Computed values

an isolated system of one neutral cadmium atom and one neutral bismuth atom (lowest electronic state found, relative to the separate atoms) was studied in scalar-relativistic ωB97M-V (remark: not checked against measurements; lacks spin-orbit coupling, which matters here), where its pair potential V(r) at r = 2 Å equals 5.091 eV, its pair potential V(r) at r = 2.2 Å equals 2.073 eV, its pair potential V(r) at r = 2.4 Å equals 0.808 eV, its pair potential V(r) at r = 2.6 Å equals 0.209 eV and its pair potential V(r) at r = 2.8 Å equals -0.083 eV.

an isolated system of one neutral sulfur atom and one neutral iridium atom (lowest electronic state found, relative to the separate atoms) was studied in scalar-relativistic ωB97M-V (remark: not checked against measurements; lacks spin-orbit coupling, which matters here), where its pair potential V(r) at r = 1.6 Å equals 1.420 eV, its pair potential V(r) at r = 1.8 Å equals -2.876 eV and its pair potential V(r) at r = 2 Å equals -4.178 eV.